At the r²SCAN level, the (100) surface of Ni2MnMg3 [Fd-3m, No. 227] (top layer a half-occupied layer of Mn, then 2 Ni) shows an atom-projected moment m of the Mn atoms closest to the surface of 4.01 Bohr magnetons and an atom-projected moment m of the Ni atoms closest to the surface of 0.52 Bohr magnetons. According to r²SCAN, the (301) surface of rutile CrO2 (top layer O, then Cr) has an atom-projected moment m of the Cr atoms closest to the surface of 0.57 Bohr magnetons. According to r²SCAN+U, the (10-1) surface of piemontite (Ca2MnAl2Si3O13H) (top layer a half-occupied layer of Al, then O) has an atom-projected moment m of the Mn atoms closest to the surface of 3.30 Bohr magnetons. At the r²SCAN level, the (10-12) surface of TiPtAl [P63/mmc] (ending in PtAl over 2 Ti) shows an atom-projected moment m of the Ti atoms closest to the surface of 0.71 Bohr magnetons.